Simulation summary

A neutral Mg-on-Ca antisite in CaMg2AsSb (space group P3m1) (45-atom cell, from the pure elements) was studied in hybrid DFT (HSE06) (remark: doubtful: it includes the strain energy of another functional's geometry), where its energy of formation equals 2.0 eV.